DFT results

hexagonal Co₃Ge₂ (space group P6̄m2) by LDA => density of states within about 0.2 eV of the Fermi level 1.054 states/eV per atom, spin polarisation near the Fermi level -33.08 %, largest spin moment on one atom 0.607 μB
monoclinic C₅Si₇ (space group Cm) by GFN1-xTB (tight binding) => volume 13.1 Å³/atom